SnS2, sheet, two layers, turned 180°, S over S; hybrid DFT (HSE06); ionisation energy 7.34 eV
WS₂ (tungsten disulphide), 2D sheet, two layers, turned 180°, S over W; PBE+D3(BJ); ionisation energy 5.25 eV
InTe (indium monotelluride), 2D sheet, two layers, parallel, Te over a hollow; HSE03 (remark: doubtful); ionisation energy 5.24 eV
CdI₂ (cadmium(II) iodide), 2D sheet; DFT-PBE; ionisation energy 6.27 eV
PtSSe, sheet; PBE+D3(BJ) (remark: doubtful); ionisation energy 6.32 eV
BiSbSe₂Te, 2D sheet, two layers, turned 180°, Se over Sb; PBE+D3(BJ); ionisation energy 5.29 eV
ordered In₀.₅Ga₀.₅S, 2D sheet, two layers, turned 180°, S over Ga; DFT (LDA) (remark: doubtful); ionisation energy 5.90 eV
ordered In₀.₅Ga₀.₅Se, 2D sheet, two layers, turned 180°, Se over In; PBE+D3 (remark: doubtful); ionisation energy 5.75 eV
WSeTe, 2D sheet, two layers, turned 180°, Te over Se; vdW-DF (remark: doubtful); ionisation energy 5.59 eV
BiSbSeTe₂, 2D sheet, two layers, parallel, Te over Se; HSE03 (remark: doubtful); ionisation energy 5.16 eV
PbSe (lead(II) selenide), 2D sheet; hybrid DFT (HSE06) (remark: doubtful); ionisation energy 6.96 eV
VPO₃, 2D sheet, two layers, parallel, O over a deeper O; DFT (LDA) (remark: doubtful: the cells may be in different spin or electronic states, so their differences needn't come from the stated change); ionisation energy 5.33 eV
BiSbSTe2, sheet, two layers, parallel, Te over Sb; PBE+D3(BJ) (remark: doubtful); ionisation energy 4.90 eV
CrPCl, 2D sheet; hybrid DFT (HSE06) (remark: doubtful); ionisation energy 7.08 eV
Sb₂Se₂Te, 2D sheet; r2SCAN+D4 (remark: doubtful); ionisation energy 5.04 eV
Bi₂Te₃ (bismuth(III) telluride), 2D sheet, two layers, turned 180°, Te over a deeper Te; rev-vdW-DF2 (remark: doubtful); ionisation energy 5.16 eV